compound & space group & system & theory & remark & maximum zone-center phonon frequency (no LO-TO splitting) [cm-1] \\
\hline
FeV$_3$ & Pm$\bar{3}$n & - & r2SCAN & without LO-TO splitting & 369 \\
PtHfS$_3$Te & P3m1 & - & r2SCAN+D3(BJ) & without LO-TO splitting & 320 \\
Sr2PdCuAs2 & P-6m2 & - & HSE06 & without LO-TO splitting & 224 \\
SnPbSSe & P2/m & -1.5% uniaxial strain along [100], other dimensions held & PET-OMat-S (machine-learned potential) & without LO-TO splitting & 197 \\
Ga$_3$RuAl$_2$ & R$\bar{3}$m & - & PBEsol & without LO-TO splitting & 354 \\
NaLiCuPS4 & I-4 & +1.6% biaxial strain in the (001) plane & PBEsol & without LO-TO splitting & 515 \\
MoHfSi$_2$C$_4$ & P3m1 & -1% biaxial strain in the (0001) plane & r2SCAN & without LO-TO splitting & 896 \\
B2 YMg & - & - & PBEsol & without LO-TO splitting & 229 \\